{"formula": "cubic gallium arsenide", "case": "substitutional Pd on the Ga site (PdGa), charge 0, spin 3/2, about Td symmetry, nucleus: Ga with 4 As at 2.45 to 2.46 Å, 3.99 Å from the atom with the most spin, mean of 12 alike", "xc": "DD-PBE0 on HSE06 geometries", "remark": "the ground state is unsure", "atomic spin population (Voronoi partitioning) [electrons]": 0.024}